DFT results

At the HSE06 hybrid DFT level, Sn2VTa [Imm2, no. 44] shows a calculated band gap of 0.00 eV.